the gas-phase reaction [InCl2Br]2 → 2 InCl2Br
functional: PBE0-D3(BJ)
Δ_dissH(298 K): 120.2 kJ/mol
ΔS(298 K, 1 bar) for the reaction: 183 J/(mol K)

gas-phase reaction [TaH5]2 → 2 TaH5
functional: ωB97M-V//PBE0-D3(BJ)
remark: not checked against measurements
Δ_dissH(298 K): 283.6 kJ/mol
Gibbs free energy of reaction at 298 K and 1 bar: 232 kJ/mol
Gibbs free energy of reaction at 500 K and 1 bar: 197 kJ/mol
Gibbs free energy of reaction at 700 K and 1 bar: 161 kJ/mol

gas-phase reaction [GaH2(OiPr)]2 → 2 GaH2(OiPr)
functional: ωB97M-V//PBE0-D3(BJ)
remark: not checked against measurements
Δ_dissH(298 K): 194.6 kJ/mol
Gibbs free energy of reaction at 298 K and 1 bar: 132 kJ/mol
Gibbs free energy of reaction at 500 K and 1 bar: 88 kJ/mol
Gibbs free energy of reaction at 700 K and 1 bar: 44 kJ/mol

the gas-phase reaction [Ga(iBu)3]2 → 2 Ga(iBu)3
functional: ωB97M-V//PBE0-D3(BJ)
remark: the dimer is a loose pair
Δ_dissH(298 K): 32.2 kJ/mol
Gibbs free energy of reaction at 298 K and 1 bar: -24 kJ/mol
Gibbs free energy of reaction at 500 K and 1 bar: -66 kJ/mol
Gibbs free energy of reaction at 700 K and 1 bar: -108 kJ/mol

gas-phase reaction [Al(OMe)3]2 → 2 Al(OMe)3
functional: ωB97M-V//PBE0-D3(BJ)
remark: not checked against measurements
Δ_dissH(298 K): 265.4 kJ/mol
Gibbs free energy of reaction at 298 K and 1 bar: 208 kJ/mol
Gibbs free energy of reaction at 500 K and 1 bar: 168 kJ/mol
Gibbs free energy of reaction at 700 K and 1 bar: 129 kJ/mol

the gas-phase reaction [Be(OEt)2]2 → 2 Be(OEt)2
functional: r2SCAN-D4//PBE0-D3(BJ)
remark: not checked against measurements
Δ_dissH(298 K): 238.7 kJ/mol

gas-phase reaction [SnBr4]2 → 2 SnBr4
functional: CCSD(T)//PBE0-D3(BJ)
remark: the dimer is a loose pair
Δ_dissH(298 K): 16.1 kJ/mol

gas-phase reaction [Lu(OtBu)3]2 → 2 Lu(OtBu)3
functional: ωB97M(2)//PBE0-D3(BJ)
remark: not checked against measurements
Δ_dissH(298 K): 334.0 kJ/mol

the gas-phase reaction [In(SiMe3)3]2 → 2 In(SiMe3)3
functional: ωB97M(2)//PBE0-D3(BJ)
remark: not checked against measurements
Δ_dissH(298 K): 98.2 kJ/mol

gas-phase reaction Ru2Cl4(CO)6 → 2 RuCl2(CO)3
functional: CCSD(T)//PBE0-D3(BJ)
remark: not checked against measurements
enthalpy change of dissociation at 298 K: 225.8 kJ/mol

gas-phase reaction [In(NCO)3]2 → 2 In(NCO)3
functional: ωB97M-V//PBE0-D3(BJ)
remark: not checked against measurements
Δ_dissH(298 K): 173.4 kJ/mol
Gibbs free energy of reaction at 298 K and 1 bar: 121 kJ/mol
Gibbs free energy of reaction at 500 K and 1 bar: 83 kJ/mol
Gibbs free energy of reaction at 700 K and 1 bar: 46 kJ/mol

gas-phase reaction [Y(iPr)3]2 → 2 Y(iPr)3
functional: r2SCAN-D4//PBE0-D3(BJ)
remark: not checked against measurements
Δ_dissH(298 K): 187.1 kJ/mol

the gas-phase reaction [MoBr4]2 → 2 MoBr4
functional: ωB97M-V//PBE0-D3(BJ)
remark: not checked against measurements; a ground state's spin is unsure
Δ_dissH(298 K): 44.6 kJ/mol
Gibbs free energy of reaction at 298 K and 1 bar: -6 kJ/mol
Gibbs free energy of reaction at 500 K and 1 bar: -43 kJ/mol
Gibbs free energy of reaction at 700 K and 1 bar: -78 kJ/mol

the gas-phase reaction [Ga(OEt)]2 → 2 Ga(OEt)
functional: r2SCAN-D4//PBE0-D3(BJ)
remark: not checked against measurements
Δ_dissH(298 K): 127.5 kJ/mol

gas-phase reaction [ZnClBr]2 → 2 ZnClBr
functional: ωB97M-V//PBE0-D3(BJ)
remark: not checked against measurements
Δ_dissH(298 K): 86.7 kJ/mol
Gibbs free energy of reaction at 298 K and 1 bar: 43 kJ/mol
Gibbs free energy of reaction at 500 K and 1 bar: 11 kJ/mol
Gibbs free energy of reaction at 700 K and 1 bar: -21 kJ/mol

the gas-phase reaction [Pb(OH)2]2 → 2 Pb(OH)2
functional: ωB97M(2)//PBE0-D3(BJ)
remark: not checked against measurements
Δ_dissH(298 K): 166.3 kJ/mol

the gas-phase reaction [Ag(Me-amd)]2 → 2 Ag(Me-amd), Me-amd: N,N'-dimethylacetamidinato
functional: r2SCAN-D4//PBE0-D3(BJ)
remark: not checked against measurements
Δ_dissH(298 K): 324.9 kJ/mol

gas-phase reaction [AlCl2(OtBu)]2 → 2 AlCl2(OtBu)
functional: ωB97M-V//PBE0-D3(BJ)
remark: not checked against measurements
Δ_dissH(298 K): 315.8 kJ/mol
Gibbs free energy of reaction at 298 K and 1 bar: 247 kJ/mol
Gibbs free energy of reaction at 500 K and 1 bar: 200 kJ/mol
Gibbs free energy of reaction at 700 K and 1 bar: 154 kJ/mol

gas-phase reaction [Al(SMe)3]2 → 2 Al(SMe)3
functional: CCSD(T)//PBE0-D3(BJ)
remark: not checked against measurements
Δ_dissH(298 K): 167.8 kJ/mol

gas-phase reaction [BMe2Et]2 → 2 BMe2Et
functional: ωB97M-V//PBE0-D3(BJ)
remark: not checked against measurements; the dimer is a loose pair
Δ_dissH(298 K): 11.8 kJ/mol
Gibbs free energy of reaction at 298 K and 1 bar: -34 kJ/mol
Gibbs free energy of reaction at 500 K and 1 bar: -68 kJ/mol
Gibbs free energy of reaction at 700 K and 1 bar: -102 kJ/mol

gas-phase reaction Nb2Cl10 → 2 NbCl5
functional: rev-vdW-DF2//PBE0-D3(BJ)
remark: not checked against measurements
enthalpy change of dissociation at 298 K: 40.6 kJ/mol

gas-phase reaction [Mg(NEtMe)2]2 → 2 Mg(NEtMe)2
functional: ωB97M(2)//PBE0-D3(BJ)
remark: not checked against measurements
Δ_dissH(298 K): 253.2 kJ/mol

gas-phase reaction Ti2I8 → 2 TiI4
functional: RPBE//PBE0-D3(BJ)
remark: not checked against measurements
enthalpy change of dissociation at 298 K: -20.6 kJ/mol

gas-phase reaction [Mo(OMe)5]2 → 2 Mo(OMe)5
functional: ωB97M-V//PBE0-D3(BJ)
remark: not checked against measurements; spin-contaminated; a ground state's spin is unsure
Δ_dissH(298 K): 140.3 kJ/mol
Gibbs free energy of reaction at 298 K and 1 bar: 64 kJ/mol
Gibbs free energy of reaction at 500 K and 1 bar: 13 kJ/mol
Gibbs free energy of reaction at 700 K and 1 bar: -36 kJ/mol